Simulation summary

Within r2SCAN+rVV10, monoclinic Sc5SbTe5 (space group C2/m) is found to have a ⟨q_Bader⟩(Sc) of 1.60 e, a ⟨q_Bader⟩(Sb) of -1.69 e and a ⟨q_Bader⟩(Te) of -1.27 e. tetragonal LaInGa2 (space group P4/mmm) was studied in r²SCAN, where its Re(ε) at 633 nm equals -21 and its optical dielectric constant (imaginary part, 633 nm) equals 26. Rb3KNp2Se6 (space group C2/m) was studied in r2SCAN+rVV10 shifted to the HSE06 gap, where its refractive index n for 589 nm light polarised at 13° to the c axis equals 2.32, its refractive index at 589 nm for light polarized along b equals 2.81 and its refractive index n at 29° from [100] (λ = 589 nm) equals 2.82. Within r2SCAN+rVV10, rhombohedral Sr2ZnAl (space group R3m) is found to have an incompressibility of 22 GPa. In experiments on Na5Fe3F14 (chiolite type), the saturation moment per atom is 0.226 μB. Within r2SCAN+U, monoclinic Na5Fe3F14 (space group P21/c) is found to have a net magnetic moment μ of 0.23 μB per atom. Within r²SCAN, Sr3Al (space group Pnma) is found to have a Sr–Al nearest-neighbor distance of 3.38 Å. Within r2SCAN+U, monoclinic NaPb2MnF11 (space group C2/m) is found to have a distance to the convex hull of 82 meV/atom, a ρ of 5.09 g cm⁻³ and a heat of formation with spin-orbit effects included of -2.396 eV per atom. Within r²SCAN, tetragonal Na5YW4O16 (space group I41/a) is found to have an Y 4d PDOS per atom integrated over occupied states of 1.1, an Y 4d-band center vs. VBM (occupied states) of -2.86 eV, a W 5d PDOS per atom integrated over occupied states of 3.2, a W 5d-band center vs. VBM (occupied states) of -3.48 eV, an O 2p PDOS per atom integrated over occupied states of 4.9 and an O 2p-band center vs. VBM (occupied states) of -1.88 eV.